Formula & Case & Functional & Largest eigenvalue of the on-site force-constant matrix (all other atoms held fixed) [eV/Å²] & Second-largest eigenvalue of the single-atom Hessian (all other atoms frozen) [eV/Å²] & on-site force constant along the softest direction (all other atoms fixed) [eV/Å²] \\
\hline
4H-SiC & Cl$_{\mathrm{C}}$-B$_{\mathrm{Si}}$, 4H polytype, charge +2, Cs symmetry, atom: the defect's B, with 3 C as neighbours & r²SCAN & 22.4 & 21.6 & 13.8 \\